A freestanding sheet of ordered In₀.₂₅Ga₀.₇₅Se in P2/m, no. 10 (1L nanosheet) was studied in HSE06+D3, where its mean electron mass equals 0.17 electron masses.
A sheet of Sb6Se4Te5 in C2/m (1 layer) was studied in HISS, where its electron affinity equals 4.51 eV.